r2SCAN meta-GGA predicts that the (001) surface of Sc4PdAg3 (P4/mmm) (ending in Ag over Sc, Ag, Sc and Ag and, on the other side, ending in Sc over Pd) has a mean surface energy of 1.36 J/m² and a mean tensile surface stress averaged over directions of 1.4 N/m.
r2SCAN meta-GGA predicts that Ca4Rh3H12 (1 1 0) (Im-3m, #229) (terminated by half a plane of H, with 2 H and Ca2Rh2H2 beneath and, on the other side, terminated by half a plane of H, with Ca2RhH2 beneath) has a mean surface energy of 0.89 J/m² and a mean tensile surface stress averaged over directions of 1.3 N/m.
r2SCAN meta-GGA gives ordered Ca2Ge0.5Si0.5 (01-15) (R-3m, #166) (Ca-terminated, with Si beneath and, on the other side, Ca-terminated, with Ge beneath) a mean surface energy of 0.71 J/m², a filled surface states above valence top of 0.34 eV and a mean tensile surface stress averaged over directions of 0.6 N/m.
r2SCAN meta-GGA gives Ba2YbCu3O7 (0 1 1) (Pmmm, #47) (O-terminated, with O and YbCu beneath and, on the other side, Ba-terminated, with Cu beneath) a mean surface energy of 1.24 J/m² and a mean tensile surface stress averaged over directions of 2.3 N/m.
r2SCAN meta-GGA predicts that V2Rh3Ir3 (0 0 1) (Amm2, #38) (terminated by 2 Ir, with VIr beneath and, on the other side, terminated by 2 Rh, with VRh beneath) has a mean surface energy of 2.80 J/m² and a mean tensile surface stress averaged over directions of 2.1 N/m.
r2SCAN meta-GGA gives Ni3VTe2Se2 (1 1 0) (Cmm2, #35) (Ni-terminated, with Te beneath and, on the other side, Te-terminated, with Se beneath) a mean surface energy of 0.23 J/m² and a mean tensile surface stress averaged over directions of 0.2 N/m.
r²SCAN+rVV10 predicts that Ba8AgBi5 (1 0 0) (I-4, #82) (terminated by half a plane of Ba, with Bi beneath and, on the other side, terminated by half a plane of Ba, with AgBi beneath) has a mean surface energy of 0.56 J/m² and a mean tensile surface stress averaged over directions of 0.1 N/m.
r2SCAN meta-GGA predicts that YAl7N8 (0 2 1) (Cm, #8) (Al4N3-terminated, with N beneath and, on the other side, YAl3N4-terminated, with N beneath) has a mean surface energy of 1.73 J/m², a filled surface states above valence top of 0.72 eV, an empty surface states below conduction bottom of 1.13 eV and a mean tensile surface stress averaged over directions of -0.3 N/m.
r2SCAN meta-GGA predicts that Ba3Zn6Si4TeO20 (0 1 0) (C2/m, #12) (terminated by half a plane of O, with Si2O4 beneath and, on the other side, terminated by half a plane of O, with Ba3TeO4 beneath) has a mean surface energy of 1.30 J/m², an empty surface states below conduction bottom of 0.49 eV and a mean tensile surface stress averaged over directions of 0.5 N/m.
r2SCAN meta-GGA predicts that YTiRuSi2 (0 0 1) (I-4m2, #119) (terminated by half a plane of Si, with Y beneath and, on the other side, terminated by half a plane of Si, with TiRu beneath) has a mean surface energy of 1.82 J/m² and a mean tensile surface stress averaged over directions of 2.3 N/m.
r2SCAN meta-GGA predicts that Y3ScAl8 (01-12) (R3m, #160) (terminated by 6 Al, with 2 Y beneath and, on the other side, YSc-terminated, with 2 Al beneath) has a mean surface energy of 1.38 J/m² and a mean tensile surface stress averaged over directions of 1.2 N/m.
r2SCAN meta-GGA predicts that YCu7O12 (1 0 0) (Im-3, #204) (YCu3O4-terminated, with 2 O beneath and, on the other side, terminated by 2 O, with 2 O and 4 Cu beneath) has a mean surface energy of 1.52 J/m² and a mean tensile surface stress averaged over directions of 1.5 N/m.
r2SCAN meta-GGA predicts that Hf2NbIn (1 0 0) (P4/mmm, #123) (terminated by 2 Hf, with NbIn beneath and, on the other side, NbIn-terminated, with 2 Hf beneath) has a mean surface energy of 2.01 J/m² and a mean tensile surface stress averaged over directions of 1.2 N/m.
r2SCAN meta-GGA gives the (100) surface of In3Sn (P4/mmm) (ending in 2 In over InSn and, on the other side, ending in InSn over 2 In) a mean surface energy of 0.37 J/m² and a mean tensile surface stress averaged over directions of 1.1 N/m.
r2SCAN meta-GGA gives the (110) surface of A15 V3Ge (Pm-3n) (ending in Ge over V and, on the other side, ending in V over V and V) a mean surface energy of 2.37 J/m² and a mean tensile surface stress averaged over directions of 1.8 N/m.
r2SCAN meta-GGA predicts that the (10-11) surface of Pd3CuAl4 (R3) (ending in CuAl over PdAl and, on the other side, ending in PdAl over PdAl and PdAl) has a mean surface energy of 1.52 J/m² and a mean tensile surface stress averaged over directions of 1.3 N/m.